CrWO6, two-dimensional crystal, keeping the WMoO6 lattice
functional: hybrid DFT (HSE06)
remark: doubtful
valence band maximum below the vacuum level: 10.11 eV

SnPbCl4, two-dimensional crystal
functional: DFT (PBE)
valence band maximum below the vacuum level: 6.84 eV

GaSbSTe2, two-dimensional crystal
functional: hybrid DFT (HSE06)
remark: doubtful
valence band maximum below the vacuum level: 5.90 eV

HfS3, two-dimensional crystal
functional: DFT (PBEsol)
valence band maximum below the vacuum level: 5.85 eV

ScGe2SbSe5, two-dimensional crystal, both in-plane lattice constants changed by +3%
functional: hybrid DFT (HSE06)
remark: doubtful
valence band maximum below the vacuum level: 5.46 eV

ordered W0.5Mo0.5S2, two-dimensional crystal, both in-plane lattice constants changed by -0.5%
functional: DFT (r2SCAN)
valence band maximum below the vacuum level: 6.02 eV

ordered Sn0.5Ge0.5S, two-dimensional crystal
functional: DFT (PBE)
remark: doubtful
valence band maximum below the vacuum level: 5.12 eV

WSTe, sheet
functional: RPBE
remark: doubtful
valence band maximum below the vacuum level: 5.24 eV

P2Se3, two-dimensional crystal, uniaxial strain of +2% in the sheet plane, transverse to the shortest primitive vector
functional: DFT (r2SCAN)
valence band maximum below the vacuum level: 5.60 eV

ordered Hf0.5Zr0.5S2, two-dimensional crystal, uniaxial strain of +2.4% parallel to the shortest primitive vector
functional: DFT (PBEsol)
valence band maximum below the vacuum level: 6.32 eV

GaSe, two-dimensional crystal, both in-plane lattice constants changed by +0.8%
functional: DFT (PBEsol)
valence band maximum below the vacuum level: 5.84 eV

BiSbTe3, sheet, -0.5% biaxial strain in its plane
functional: PBE0@PBE
remark: doubtful: the step to a band edge, which was taken from another method's bands, may not hold here
valence band maximum below the vacuum level: 5.49 eV

ordered GaSe0.5S0.5, two-dimensional crystal, both in-plane lattice constants changed by +3%
functional: HSE06@PBE
remark: doubtful
valence band maximum below the vacuum level: 6.27 eV

Mo3S4Se2, two-dimensional crystal
functional: DFT (PBEsol)
remark: doubtful
valence band maximum below the vacuum level: 5.48 eV

In6Se5S, two-dimensional crystal, uniaxial strain of +2% parallel to the shortest primitive vector
functional: DFT (r2SCAN)
valence band maximum below the vacuum level: 6.24 eV

ordered InTe0.25Se0.25S0.5, two-dimensional crystal
functional: DFT (PBEsol)
remark: doubtful
valence band maximum below the vacuum level: 5.77 eV